Computed values

Formula	Symmetry	Method	Density of states within about 0.2 eV of the Fermi level [states/eV per atom]
Rh3TaTi2	P4/mmm	HSE	0.620